DFT results

| crystal | system | method | remark | result |
|---|---|---|---|---|
| unsupported (110) nanosheet comprising 8 cationic layers of orthorhombic Pca21-ZrO2 | polar axis c, with 3 × (O replaced by NH) on each face per 37 Å² cell | r2SCAN+rVV10 | not checked against measurements; sensitive to the arrangement of H | average Bader charge per cation in cation layer 1 from the higher-E_vac surface 2.52 e; average Bader charge per cation in cation layer 2 from the higher-E_vac surface 2.61 e; average Bader charge per cation in cation layer 3 from the higher-E_vac surface 2.67 e; average Bader charge per cation in cation layer 4 from the higher-E_vac surface 2.68 e; average Bader charge per cation in cation layer 5 from the higher-E_vac surface 2.68 e; average Bader charge per cation in cation layer 6 from the higher-E_vac surface 2.67 e |
| unsupported 8-cation-layer HfO2 (-101) slab cleaved from the monoclinic P21/c phase | at -1.5% biaxial strain, bare | r2SCAN+rVV10 | not checked against measurements | cation Bader charge averaged over cation layer 1 on both sides (layer 1 = outermost) 2.59 e; cation Bader charge averaged over cation layer 2 on both sides (layer 1 = outermost) 2.65 e; cation Bader charge averaged over cation layer 3 on both sides (layer 1 = outermost) 2.64 e; cation Bader charge averaged over cation layer 4 on both sides (layer 1 = outermost) 2.65 e |
| unsupported 8-cation-layer Hf0.5Zr0.5O2 (110) slab cleaved from the monoclinic P21/c phase | Hf and Zr in alternate planes, with 2 H2O taken up on each face per 38 Å² cell | r2SCAN+rVV10 | not checked against measurements | cation Bader charge averaged over cation layer 1 on both sides (layer 1 = outermost) 2.65 e; cation Bader charge averaged over cation layer 2 on both sides (layer 1 = outermost) 2.67 e; cation Bader charge averaged over cation layer 3 on both sides (layer 1 = outermost) 2.66 e; cation Bader charge averaged over cation layer 4 on both sides (layer 1 = outermost) 2.66 e |
| brookite TiO2(001) (Pbca, free-standing slab, 6 cation layers) | indexed on a 9.2 × 5.4 × 5.1 Å cell, bare | r2SCAN+rVV10 | not checked against measurements | cation Bader charge averaged over cation layer 1 on both sides (layer 1 = outermost) 2.24 e; cation Bader charge averaged over cation layer 2 on both sides (layer 1 = outermost) 2.33 e; cation Bader charge averaged over cation layer 3 on both sides (layer 1 = outermost) 2.35 e |